Computed values

Cu₄VZr in F-43m, (311) surface plane | r²SCAN | surface energy: 1.9 J/m^2
Al₂LiN₆TaW₂ in Cmc2₁ | r²SCAN | V/N: 10 Å3/atom